DFT results

At the DFT (r2SCAN) level, KIO3 (space group P212121) shows a maximum zone-center phonon frequency without the nonanalytic correction of 797 cm-1, a position of the strongest Raman peak between 700 and 1400 cm⁻¹ of 757 cm-1, a scattering efficiency S of the strongest band at Raman shifts from 700 to 1400 cm⁻¹ of 1294.4 10⁻⁹ per cm and steradian, a differential Raman cross-section per unit volume summed over all non-LO lines between 700 and 1400 cm⁻¹ of 2401.5 10⁻⁹ per cm and steradian and an area of the most intense Raman band in the 700–1400 cm⁻¹ range as a percentage of the full-spectrum area of 39 %.

According to DFT (r2SCAN), WO2Cl2·H2O (space group Pmn21) has a maximum zone-center phonon frequency without the nonanalytic correction of 3768 cm-1, a position of the strongest Raman peak between 700 and 1400 cm⁻¹ of 1008 cm-1, a scattering efficiency S of the strongest band at Raman shifts from 700 to 1400 cm⁻¹ of 149.4 10⁻⁹ per cm and steradian, a differential Raman cross-section per unit volume summed over all non-LO lines between 700 and 1400 cm⁻¹ of 159.6 10⁻⁹ per cm and steradian and an area of the most intense Raman band in the 700–1400 cm⁻¹ range as a percentage of the full-spectrum area of 2 %.

According to DFT (r2SCAN), TiLaSbO6 (space group P312) has a maximum zone-center phonon frequency without the nonanalytic correction of 680 cm-1, a scattering efficiency S of the strongest band at Raman shifts from 700 to 1400 cm⁻¹ of 0.0 10⁻⁹ per cm and steradian and a differential Raman cross-section per unit volume summed over all non-LO lines between 700 and 1400 cm⁻¹ of 0.0 10⁻⁹ per cm and steradian.

At the DFT (r2SCAN) level, ZrV2H3 (space group P4/nmm) shows a maximum zone-center phonon frequency without the nonanalytic correction of 1345 cm-1, a frequency of the lowest-lying optical mode of 88 cm-1 and a H vibrational wavenumber (in phase with its own images) of 1207 cm-1.

According to r2SCAN+rVV10, BPS4 (space group I222) has a maximum zone-center phonon frequency without the nonanalytic correction of 732 cm-1, a position of the strongest Raman peak between 120 and 400 cm⁻¹ of 151 cm-1, a scattering efficiency S of the strongest band at Raman shifts from 120 to 400 cm⁻¹ of 351.7 10⁻⁹ per cm and steradian, a differential Raman cross-section per unit volume summed over all non-LO lines between 120 and 400 cm⁻¹ of 917.0 10⁻⁹ per cm and steradian and an area of the most intense Raman band in the 120–400 cm⁻¹ range as a percentage of the full-spectrum area of 15 %.

According to r2SCAN+rVV10, Cs2SeF6 (space group Fm-3m) has a maximum zone-center phonon frequency without the nonanalytic correction of 522 cm-1, a position of the strongest Raman peak between 120 and 400 cm⁻¹ of 223 cm-1, a scattering efficiency S of the strongest band at Raman shifts from 120 to 400 cm⁻¹ of 75.2 10⁻⁹ per cm and steradian, a differential Raman cross-section per unit volume summed over all non-LO lines between 120 and 400 cm⁻¹ of 113.3 10⁻⁹ per cm and steradian and an area of the most intense Raman band in the 120–400 cm⁻¹ range as a percentage of the full-spectrum area of 35 %.